CaGaO4B (Ccc2), electrons in the conduction band by r2SCAN + spin-orbit coupling -> thermoelectric power at room temperature and a carrier density of 1e+18 cm⁻³ -409 μV/K, thermoelectric power at room temperature and a carrier density of 1e+19 cm⁻³ -217 μV/K, thermoelectric power at room temperature and a carrier density of 1e+20 cm⁻³ -71 μV/K
In2CaBa2O6 (I4/mmm), electrons in the conduction band by HSE06 + spin-orbit coupling -> thermoelectric power at room temperature and a carrier density of 1e+18 cm⁻³ -366 μV/K, thermoelectric power at room temperature and a carrier density of 1e+19 cm⁻³ -181 μV/K, thermoelectric power at room temperature and a carrier density of 1e+20 cm⁻³ -58 μV/K
GaKH2 (Cmcm), electrons in the conduction band by HSE06 + spin-orbit coupling -> thermoelectric power at room temperature and a carrier density of 1e+18 cm⁻³ -346 μV/K, thermoelectric power at room temperature and a carrier density of 1e+19 cm⁻³ -163 μV/K, thermoelectric power at room temperature and a carrier density of 1e+20 cm⁻³ -49 μV/K
SrCd2P2 (P-3m1), electrons by r2SCAN + spin-orbit coupling -> thermoelectric power at room temperature and a carrier density of 1e+18 cm⁻³ -344 μV/K, thermoelectric power at room temperature and a carrier density of 1e+19 cm⁻³ -198 μV/K, thermoelectric power at room temperature and a carrier density of 1e+20 cm⁻³ -69 μV/K, thermoelectric power at room temperature and a carrier density of 1e+21 cm⁻³ -40 μV/K
sodium tetrachlorogallate (NaGaCl4) (P2_12_12_1), positive charge carriers (holes) by HSE06 + spin-orbit coupling (remark: The holes are so heavy that they may hop rather than move in bands, which the calculation assumes) -> thermoelectric power at room temperature and a carrier density of 1e+18 cm⁻³ 712 μV/K, thermoelectric power at room temperature and a carrier density of 1e+19 cm⁻³ 513 μV/K, thermoelectric power at room temperature and a carrier density of 1e+20 cm⁻³ 318 μV/K, thermoelectric power at room temperature and a carrier density of 1e+21 cm⁻³ 138 μV/K
potassium dimesoperiodate (K4I2O9) (P6_3/mmc), positive charge carriers (holes) by HSE06 + spin-orbit coupling (remark: The holes are so heavy that they may hop rather than move in bands, which the calculation assumes) -> thermoelectric power at room temperature and a carrier density of 1e+18 cm⁻³ 682 μV/K, thermoelectric power at room temperature and a carrier density of 1e+19 cm⁻³ 484 μV/K, thermoelectric power at room temperature and a carrier density of 1e+20 cm⁻³ 287 μV/K, thermoelectric power at room temperature and a carrier density of 1e+21 cm⁻³ 96 μV/K
SnTiO4 (I4_1md), positive charge carriers (holes) by r2SCAN + spin-orbit coupling -> thermoelectric power at room temperature and a carrier density of 1e+18 cm⁻³ 567 μV/K, thermoelectric power at room temperature and a carrier density of 1e+19 cm⁻³ 370 μV/K, thermoelectric power at room temperature and a carrier density of 1e+20 cm⁻³ 182 μV/K, thermoelectric power at room temperature and a carrier density of 1e+21 cm⁻³ 53 μV/K
Al2Ca4Si2O11 (C2), positive charge carriers (holes) by HSE06 + spin-orbit coupling -> thermoelectric power at room temperature and a carrier density of 1e+18 cm⁻³ 792 μV/K, thermoelectric power at room temperature and a carrier density of 1e+19 cm⁻³ 594 μV/K, thermoelectric power at room temperature and a carrier density of 1e+20 cm⁻³ 396 μV/K, thermoelectric power at room temperature and a carrier density of 1e+21 cm⁻³ 196 μV/K
sulvanite-type Cu3TaSe4 (P-43m), electrons by HSE06 + spin-orbit coupling -> thermoelectric power at room temperature and a carrier density of 1e+18 cm⁻³ -630 μV/K, thermoelectric power at room temperature and a carrier density of 1e+19 cm⁻³ -432 μV/K, thermoelectric power at room temperature and a carrier density of 1e+20 cm⁻³ -237 μV/K, thermoelectric power at room temperature and a carrier density of 1e+21 cm⁻³ -74 μV/K
TiScCuS4 (Imma), electrons in the conduction band by HSE06 + spin-orbit coupling -> thermoelectric power at room temperature and a carrier density of 1e+18 cm⁻³ -347 μV/K, thermoelectric power at room temperature and a carrier density of 1e+19 cm⁻³ -170 μV/K, thermoelectric power at room temperature and a carrier density of 1e+20 cm⁻³ -69 μV/K, thermoelectric power at room temperature and a carrier density of 1e+21 cm⁻³ -38 μV/K
ScMg2BiO6 (R3), electrons in the conduction band by HSE06 + spin-orbit coupling -> thermoelectric power at room temperature and a carrier density of 1e+18 cm⁻³ -424 μV/K, thermoelectric power at room temperature and a carrier density of 1e+19 cm⁻³ -232 μV/K, thermoelectric power at room temperature and a carrier density of 1e+20 cm⁻³ -81 μV/K, thermoelectric power at room temperature and a carrier density of 1e+21 cm⁻³ -27 μV/K
Cu2SrBaSe2F2 (P4mm), electrons in the conduction band by r2SCAN + spin-orbit coupling -> thermoelectric power at room temperature and a carrier density of 1e+18 cm⁻³ -359 μV/K, thermoelectric power at room temperature and a carrier density of 1e+19 cm⁻³ -181 μV/K, thermoelectric power at room temperature and a carrier density of 1e+20 cm⁻³ -88 μV/K, thermoelectric power at room temperature and a carrier density of 1e+21 cm⁻³ -20 μV/K
SiSeS (Ima2), holes by HSE06 + spin-orbit coupling -> thermoelectric power at room temperature and a carrier density of 1e+18 cm⁻³ 644 μV/K, thermoelectric power at room temperature and a carrier density of 1e+19 cm⁻³ 446 μV/K, thermoelectric power at room temperature and a carrier density of 1e+20 cm⁻³ 251 μV/K, thermoelectric power at room temperature and a carrier density of 1e+21 cm⁻³ 75 μV/K
RhMgAgF6 (P-31c), positive charge carriers (holes) by r2SCAN + spin-orbit coupling (remark: The holes are so heavy that they may hop rather than move in bands, which the calculation assumes) -> thermoelectric power at room temperature and a carrier density of 1e+18 cm⁻³ 773 μV/K, thermoelectric power at room temperature and a carrier density of 1e+19 cm⁻³ 574 μV/K, thermoelectric power at room temperature and a carrier density of 1e+20 cm⁻³ 376 μV/K, thermoelectric power at room temperature and a carrier density of 1e+21 cm⁻³ 181 μV/K
Ca2BN2F (Pnma), positive charge carriers (holes) by r2SCAN + spin-orbit coupling -> thermoelectric power at room temperature and a carrier density of 1e+18 cm⁻³ 530 μV/K, thermoelectric power at room temperature and a carrier density of 1e+19 cm⁻³ 333 μV/K, thermoelectric power at room temperature and a carrier density of 1e+20 cm⁻³ 152 μV/K, thermoelectric power at room temperature and a carrier density of 1e+21 cm⁻³ 34 μV/K
AlCa2F7 (Pnma), positive charge carriers (holes) by r2SCAN + spin-orbit coupling (remark: The holes are so heavy that they may hop rather than move in bands, which the calculation assumes) -> thermoelectric power at room temperature and a carrier density of 1e+18 cm⁻³ 797 μV/K, thermoelectric power at room temperature and a carrier density of 1e+19 cm⁻³ 598 μV/K, thermoelectric power at room temperature and a carrier density of 1e+20 cm⁻³ 400 μV/K, thermoelectric power at room temperature and a carrier density of 1e+21 cm⁻³ 196 μV/K